Computed values

## As4Mn2TiV in P2/m
r2SCAN meta-GGA results
nearest neighbours (V–As): 2.57 Å
nearest neighbours (Mn–As): 2.58 Å
nearest neighbours (Ti–As): 2.60 Å

## Ga2PdZr in Cmcm
r2SCAN meta-GGA results
states at the Fermi level per eV per atom of its element (Zr 4d): 1.04
states at the Fermi level per eV per atom of its element (Pd 4d): 0.30
states at the Fermi level per eV per atom of its element (Ga 4s): 0.038
states at the Fermi level per eV per atom of its element (Ga 4p): 0.18

## C9H13N5O3 in P-1
r²SCAN+rVV10 results
computed band gap: 3.40 eV

## Fe8V in I4/mmm
r2SCAN meta-GGA results
mean Bader basin volume (V): 10.2 Å³
mean Bader basin volume (Fe): 12.0 Å³

## Al2B2O7Sr in R-3c
r2SCAN meta-GGA results
distance to the next valence band: 0.00 eV

## K5O6Te in C2/m
r2SCAN meta-GGA results
magnetisation: 0.056 T
spin polarisation at Fermi level: -100 %

## N9NbSi2Sr7 in P2_1/m
r2SCAN meta-GGA results
formation energy: -1.24 eV per atom

## MnPTi in Pnma
r2SCAN meta-GGA results
electrons per atom (filled shells, Ti 3d): 3.1
band centre from the Fermi level (filled shells, Ti 3d): -2.35 eV
electrons per atom (filled shells, Mn 3d): 5.9
band centre from the Fermi level (filled shells, Mn 3d): -2.34 eV
electrons per atom (filled shells, P 3p): 3.9
band centre from the Fermi level (filled shells, P 3p): -5.02 eV